GGA-PBEsol run on Pca2₁ HfO₂ with an uncompensated oxygen-vacancy concentration of 1.56% of the O sublattice, monodomain (001) film under -2% biaxial epitaxial strain, Hf₃₂O₆₃ cell, long axis along 1, polarization (relative to fluorite) along 3 (remark: not checked against measurements) finished: piezoelectric stress constant e33 = -0.90 C/m², piezoelectric stress constant e31 = -0.86 C/m², piezoelectric stress constant e32 = -1.42 C/m², piezoelectric stress constant e15 = -0.03 C/m², piezoelectric stress constant e24 = 0.82 C/m²
LAK on r2SCAN geometries run on InP (F-43m) with Se on 6.25% of the P sites (1.2×10²¹ cm⁻³), periodic array of neutral dopants, at the undoped r2SCAN+rVV10 lattice, no spin-orbit coupling (remark: the same calculation in HSE06 missed its lab check; the sampled k-points may miss some valleys) finished: optical band gap widening (undoped host, same electron concentration, jellium background) = 0.997 eV, m*_opt (undoped host + jellium, same electron concentration) = 0.326 m_e, unscreened ħω_p (undoped host, same electron count, jellium background) = 2.28 eV
r2SCAN+rVV10//rev-vdW-DF2 run on step c-[C(CH₂)CCHCHCH](ad) → c-[C(CH)CCHCHCH](ad) + H(ad) on the Si-terminated (011) facet of PtSi (b < a < c) (remark: the same calculation in rev-vdW-DF2 missed its lab check) finished: activation energy from the adsorbed reactant = 1.38 eV
PBEsol on r2SCAN+rVV10 geometries run on free-standing rutile (P42/mnm) SnO₂(100) slab with 2 cation layers, pristine surface (remark: not checked against measurements) finished: surface energy γ (mean of both faces) = 1.26 J/m2, excess energy over the rutile-type (P42/mnm) bulk crystal = 1194.4 meV per cation, size of the vacuum-level shift from one face to the other = 0.00 eV